DFT results

At the r²SCAN level, a Ga atom (bonded to 4 O; 3.76 Å from the defect) at an O vacancy holding one H (charge +1; as H on metal; the missing O was bonded to 1 In and 2 Zn; nearest metals Zn at 1.8 Å, In at 2.2 Å, Zn at 2.9 Å, Ga at 3.1 Å and Ga at 3.2 Å) in a-InGaZnO₄ at a low density of 5.24 g/cm³ (remark: not checked against measurements; a learned potential made the glass; without the cell's charged background, about 0.2 eV higher per unit of positive charge; with the core hole its sign may differ) shows an initial-state Ga 1s binding energy relative to the average for gallium in the defect-free film of 0.14 eV and an initial-state contribution to the Ga 1s binding energy shift, referenced to the same atom with no defect present of -0.01 eV.